r²SCAN+D3(BJ) gives a neutral selenium-site vacancy (V_Se) (next to 1 Hf and 2 Zr) in Hf3 S6 Se2 Zr1 in Pm (24-atom supercell) (remark: doubtful: the moment doesn't fit the electron count, so bands are partly filled on this k-mesh) a net magnetic moment of the simulation cell (spin only) of 1.775 μ_B and a maximum local spin moment of 0.283 μ_B.